{"formula": "Li2TlAsS4", "sg": "I-42m", "case": "+1.5% biaxial strain in the (100) plane", "xc": "SCAN", "remark": "doubtful", "hole eff. mass (directional harmonic avg.) [m₀]": 0.555}
{"formula": "monoclinic HfNbGaC", "sg": "Pm, no. 6", "xc": "r²SCAN", "ΔEf [eV/atom]": -0.75}